Computed values

Crystal, System, Method, Result
wurtzite AlN doped with 16.7% B on the cation sites, "(0001) film, in-plane biaxial strain +3%, a single quasi-random Al40B8N48 configuration", r2SCAN+rVV10, effective coordination of Al atoms 4.0; average bond distance of Al to its bonded neighbors 1.902 angstrom; effective coordination of B atoms 3.5; average bond distance of B to its bonded neighbors 1.609 angstrom; effective coordination of N atoms 3.4; average bond distance of N to its bonded neighbors 1.807 angstrom
antipolar orthorhombic Pbca HfO2 with an aluminum cation fraction of 6.25% and a compensating oxygen-vacancy concentration of 1.56% of O sites, "in-plane lattice fixed to the polar phase's (001) plane at -1% biaxial strain, most stable orientation of this phase, one Hf30Al2O63 special quasirandom structure", r2SCAN+rVV10, effective coordination of Al atoms 5.7; average bond distance of Al to its bonded neighbors 1.959 angstrom; effective coordination of Hf atoms 6.7; average bond distance of Hf to its bonded neighbors 2.121 angstrom; effective coordination of O atoms 3.4; average bond distance of O to its bonded neighbors 2.108 angstrom
"h-BN-like Al0.67Sc0.33N with 8.33% Ga substitution on the cation sublattice, layers constrained to be planar", "epitaxially strained to the (0001) plane of the wurtzite phase at -3% biaxial strain, single Al28Sc16Ga4N48 SQS", r2SCAN+rVV10, effective coordination of Al atoms 3.2; average bond distance of Al to its bonded neighbors 1.785 angstrom; effective coordination of Sc atoms 3.9; average bond distance of Sc to its bonded neighbors 1.989 angstrom; effective coordination of Ga atoms 3.0; average bond distance of Ga to its bonded neighbors 1.800 angstrom
"Ti,C-codoped wurtzite Al0.75Sc0.25N with 8.33% of the cation sites occupied by Ti and 8.33% of the anion sites by C", "zero stress, one Al32Sc12Ti4C4N44 special quasirandom structure (SQS)", r2SCAN+rVV10, effective coordination of Al atoms 4.0; average bond distance of Al to its bonded neighbors 1.911 angstrom; effective coordination of Ti atoms 4.0; average bond distance of Ti to its bonded neighbors 1.956 angstrom; effective coordination of Sc atoms 4.1; average bond distance of Sc to its bonded neighbors 2.090 angstrom
"Zn,O-codoped wurtzite AlN with 2.08% of the cation sites occupied by Zn and 2.08% of the anion sites by O", "zero stress, one Al47ZnN47O special quasirandom structure (SQS)", r2SCAN+rVV10, effective coordination of Al atoms 4.0; average bond distance of Al to its bonded neighbors 1.888 angstrom; effective coordination of Zn atoms 3.6; average bond distance of Zn to its bonded neighbors 1.994 angstrom; effective coordination of N atoms 4.0; average bond distance of N to its bonded neighbors 1.889 angstrom
wurtzite AlN with 16.7% Li and 16.7% P on the cation sublattice, "zero stress, one Al32Li8P8N48 special quasirandom structure (SQS)", r2SCAN+rVV10, effective coordination of Al atoms 3.6; average bond distance of Al to its bonded neighbors 1.865 angstrom; effective coordination of Li atoms 3.5; average bond distance of Li to its bonded neighbors 1.970 angstrom; effective coordination of P atoms 3.6; average bond distance of P to its bonded neighbors 1.658 angstrom
beryllium-substituted zincblende Al0.75Sc0.25N with a cation-site dopant fraction of 12.5% balanced by vacancies at 4.17% of the nitrogen positions, "zero stress, one Al30Sc12Be6N46 special quasirandom structure (SQS)", r2SCAN+rVV10, effective coordination of Al atoms 3.9; average bond distance of Al to its bonded neighbors 1.897 angstrom; effective coordination of Sc atoms 3.9; average bond distance of Sc to its bonded neighbors 2.066 angstrom; effective coordination of Be atoms 3.1; average bond distance of Be to its bonded neighbors 1.720 angstrom
wurtzite AlN with 8.33% Zn and 8.33% Si on the cation sublattice, "(0001) film, in-plane biaxial strain +2%, a single quasi-random Al40Zn4Si4N48 configuration", r2SCAN+rVV10, effective coordination of Al atoms 3.9; average bond distance of Al to its bonded neighbors 1.902 angstrom; effective coordination of Zn atoms 4.0; average bond distance of Zn to its bonded neighbors 2.034 angstrom; effective coordination of Si atoms 3.9; average bond distance of Si to its bonded neighbors 1.792 angstrom